1. PdMg8 in #139, (110) surface, top layer 2 Mg, then Mg: r²SCAN surface energy per unit area 0.7 J/m^2
2. Mg2Sr11Si10 in #12, V_Si⁰ defect, site 4i at 0.24 0 0.25, Si-rich: r²SCAN ΔEf without atomic relaxation 2.24 eV, change in net magnetisation 0.1 Bohr magnetons
3. silica in #2, (001) surface, top layer O, then Si, from the bulk band edges: HSE06 E_vac − E_CBM 3.9 eV; vs experiment: SiO2 (amorphous): electron affinity 0.9 eV (298 K)
4. wurtzite aluminum antimonide, Mg_Al defect: DD-RSH-CAM (0/-1) acceptor level above the valence band 0.05 eV, (0/-1) acceptor level below the conduction band 1.64 eV
5. tetragonal strontium magnesium molybdate, Mg_Mo defect: r2SCAN with HSE06 band edges (remark: further charges may be stable) luminescence band width at 300 K for capture of an electron by the defect with charge -2 0.45 eV
6. SrLaInO4 in Pca21, Y on Sr's site, in the growth that favours it most: r2SCAN with HSE06 band edges defect formation energy at the valence band maximum (q = +1) -2.27 eV, defect formation energy at the valence band maximum (q = -1) 5.94 eV
7. NbTaO5 in #14, (30-2) surface, top layer half a plane of O, then half a plane of O and NbO: r²SCAN surface energy per unit area 0.6 J/m^2
8. SnB4O7 in Pmn21, B vacancy, site 4b at 0.25 0.82 0.91, in the growth that favours it most: r2SCAN with HSE06 band edges (remark: further charges may be stable) defect formation energy at the valence band maximum (q = 0) 4.98 eV, defect formation energy at the valence band maximum (q = -1) 5.65 eV, defect formation energy at the valence band maximum (q = -2) 6.68 eV, defect formation energy at the valence band maximum (q = -3) 8.04 eV